With r²SCAN, we obtain for K2UB2O7 [C2/c] a V_zz at the B nucleus of 3.02 ×10²¹ V/m², a B-site field-gradient asymmetry parameter of 0.31, a B quadrupolar coupling magnitude of 2.97 MHz and a max. NQR freq. (B) of 1.51 MHz. With r²SCAN, we obtain for EuAg2SiS4 [I222] a V_zz at the Ag nucleus of 12.0 ×10²¹ V/m², an Ag-site field-gradient asymmetry parameter of 0.80, a V_zz at the Eu nucleus of -8.68 ×10²¹ V/m², a Eu-site field-gradient asymmetry parameter of 0.07, a Eu quadrupolar coupling magnitude of 190 MHz and a max. NQR freq. (Eu) of 56.8 MHz. With r²SCAN, we obtain for the francium ytterbium fluoride Fr2YbF4 [I4/mmm] a V_zz at the Fr nucleus of -2.45 ×10²¹ V/m² and a Fr-site field-gradient asymmetry parameter of 0.00. With r2SCAN+U, we obtain for the strontium cobalt oxide Sr3Co2O6 [C2/m] a V_zz at the Co nucleus of 15.6 ×10²¹ V/m², a Co-site field-gradient asymmetry parameter of 0.01, a Co quadrupolar coupling magnitude of 158 MHz and a max. NQR freq. (Co) of 33.9 MHz.